Calculated properties

monoclinic ordered In0.5Ga0.5SbSeTe2 (Pm)
functional: SevenNet-l3i5 (machine-learned potential)
remark: doubtful: it includes the strain energy of another functional's geometry
mixing enthalpy with respect to R3m InSbSeTe2 and R3m GaSbSeTe2: 14.41 meV/atom